DFT results

According to LDA, the (100) surface of In2Te (Cmcm) (4.3 Å film) has a WF of 4.63 eV.